{"compound": "WCuSi2", "space_group": "P21/m", "method": "r2SCAN", "formation energy [eV/atom]": 0.07}
{"compound": "CuMgV2O6", "space_group": "P21/c", "method": "r2SCAN+U", "formation energy [eV/atom]": -2.29}
{"compound": "Bi4TeS5", "space_group": "Pmn21", "method": "r2SCAN+rVV10", "formation energy [eV/atom]": -0.40}
{"compound": "MnCo2CuInSi", "space_group": "P3m1", "method": "r2SCAN", "formation energy [eV/atom]": -0.30}
{"compound": "ZnAuF3", "space_group": "P31m", "method": "r2SCAN", "formation energy [eV/atom]": -1.80}
{"compound": "K4MgP2", "space_group": "R-3m", "method": "LAK", "formation energy [eV/atom]": -0.48}
{"compound": "In2SiS5", "space_group": "P-1", "method": "r2SCAN+rVV10", "formation energy [eV/atom]": -0.71}
{"compound": "zinc-blende aluminium phosphide", "space_group": "F-43m", "method": "r2SCAN+rVV10", "formation energy [eV/atom]": -0.73, "experimental value": "formation enthalpy -167 kJ/mol (zinc blende, 298 K)"}
{"compound": "Cu2VO5", "space_group": "C2/c", "method": "r2SCAN", "formation energy [eV/atom]": -1.44}
{"compound": "AgGaSiO5", "space_group": "P1", "method": "r2SCAN", "formation energy [eV/atom]": -1.78}
{"compound": "PdS2O7", "space_group": "I4/m", "method": "vdW-DF-cx", "formation energy [eV/atom]": -1.01}
{"compound": "BaNi2SiO6", "space_group": "P-1", "method": "r2SCAN+U", "formation energy [eV/atom]": -2.09}
{"compound": "Mg3In2N4", "space_group": "P21/c", "system": "without spin polarization", "method": "r2SCAN", "formation energy [eV/atom]": -0.47}
{"compound": "YCu2", "space_group": "Imma", "method": "r2SCAN", "formation energy [eV/atom]": -0.25}
{"compound": "FeCoAu2", "space_group": "P4/nmm", "method": "r2SCAN", "formation energy [eV/atom]": -0.09}
{"compound": "MgTi3Se6", "space_group": "P-31m", "method": "r2SCAN+rVV10", "formation energy [eV/atom]": -1.36}